DFT results

tetragonal ordered Cd0.4Zn0.6S0.8Se0.2 (space group I-4m2, No. 119)
functional: PBEsol
hole conductivity effective mass (directional harmonic mean): 0.321 m_e
Voigt–Reuss–Hill shear modulus: 24.11 GPa
E_Hill: 64.76 GPa
elastic stiffness coefficient c11: 109.1 GPa
elastic stiffness coefficient c12: 36.15 GPa

hexagonal YTeH (space group P63/mmc, No. 194)
functional: r²SCAN
hole conductivity effective mass (directional harmonic mean): 0.259 m_e

orthorhombic calcium pyroniobate (Ca2Nb2O7) (space group Cmc21, No. 36)
functional: r²SCAN
hole conductivity effective mass (directional harmonic mean): 1.897 m_e

trigonal ZnAt2 (space group P-3m1, No. 164)
functional: r2SCAN+D3(BJ)
hole conductivity effective mass (directional harmonic mean): 0.470 m_e

BaPbTe2 (space group R3m)
functional: MGGAC
hole conductivity effective mass (directional harmonic mean): 1.251 m_e

orthorhombic GaMg2SbN4 (space group Pmn21, No. 31)
functional: PBEsol
remark: doubtful
hole conductivity effective mass (directional harmonic mean): 0.574 m_e

trigonal PbSrLi2P2 (space group P-3m1, No. 164)
functional: r²SCAN
hole conductivity effective mass (directional harmonic mean): 0.233 m_e
median optical transition energy E_med: 2.816 eV

SrSnHgO2I2 (space group Cm)
functional: mTASK
hole conductivity effective mass (directional harmonic mean): 0.969 m_e

orthorhombic Ag2GeTe2O (space group Cmc21, No. 36)
functional: r²SCAN
remark: doubtful: the gap is so narrow that the bands may be inverted
hole conductivity effective mass (directional harmonic mean): 0.562 m_e

rhombohedral ordered Hg0.2Zn0.8S0.4Se0.6 (space group R3m, No. 160)
functional: PBEsol
hole conductivity effective mass (directional harmonic mean): 0.239 m_e

cubic HgMgLiSb (space group F-43m, No. 216)
functional: r²SCAN
hole conductivity effective mass (directional harmonic mean): 0.105 m_e

monoclinic ordered Mg0.25Zn0.25Cd0.5S0.75Se0.25 (space group Cm, No. 8)
functional: vdW-DF-C09
hole conductivity effective mass (directional harmonic mean): 0.352 m_e
ΔE_mix vs. Cm MgCd3S3Se and Cm MgZn3S3Se: 0.934 meV/atom